Rb2NaTiF6 in Immm | r2SCAN+U | net magnetization: 0.076 T
Rb2Ag2US4 in C2/m | r2SCAN+rVV10 | net magnetization: 0.10 T
FeP2O7 in P21/c, #14 | r2SCAN+U | net magnetization: 0.50 T | spin polarisation at the Fermi level: -100 %
Co4Ga3Ge in R3, #146 | DFT (r2SCAN) | net magnetization: 0.38 T | spin polarisation at the Fermi level: -72 %
La12Co6Au in Im-3, #204 | DFT (r2SCAN) | net magnetization: 0.017 T | spin polarisation at the Fermi level: -3 %
Li3CrV2Se6 in C2/m | DFT (r2SCAN) | net magnetization: 0.37 T | spin polarisation at the Fermi level: 100 %
CoFeAlO4 in P4122, #91 | r2SCAN+U | net magnetization: 0.33 T [experimental value: CoFeAlO4 (spinel, Fd-3m): saturation moment per atom = 0.133 μB (0 K)]
Sr3PtI3 in P21/m, #11 | r2SCAN+rVV10 | net magnetization: 0.030 T | spin polarisation at the Fermi level: -5 %
MgCrN2 in Pna21, #33 | DFT (r2SCAN) | net magnetization: 0.50 T | spin polarisation at the Fermi level: 100 %
MnPd6Bi in P4/mmm | DFT (r2SCAN) | net magnetization: 0.44 T | spin polarisation at the Fermi level: -19 %
EuB5O7F3 in Cmc21, #36 | DFT (r2SCAN) | net magnetization: 0.46 T
Ni12Al3Si in P4/mmm, #123 | DFT (r2SCAN) | net magnetization: 0.20 T | spin polarisation at the Fermi level: -65 %